First-principles data

[r2SCAN+U] tetragonal Cr1 Ga1 O6 Te1 (P42nm): free path beyond which half of the heat is carried at 300 K by the Boltzmann equation in r2SCAN+U = 98.6 nm, share of the heat-carrying phonons' scattering that is by four-phonon collisions at 300 K by the Boltzmann equation in r2SCAN+U = 3.0 %, rise in the lattice thermal conductivity in r2SCAN+U at 300 K with one isotope of each element = 2.7 %
[r²SCAN] rhombohedral platinum selenide (Pt3Se2) (R32): formation energy = -0.10 eV/atom